First-principles data

| Crystal | System | Theory | Remark | Energy difference ΔE relative to the polar phase [meV per 4-atom cell] |
|---|---|---|---|---|
| SnS-type SnSiSSe monolayer in which Si and S sit on the upper side and Sn and Se on the lower side | in a form that is relaxed from a start with the two planes slid opposite ways, and the metals close together between the chalcogens, on the polar form's lattice | DFT-PBEsol | not checked against measurements; the gap closes away from the polar form, so it's sensitive to the k-mesh | -411.30 |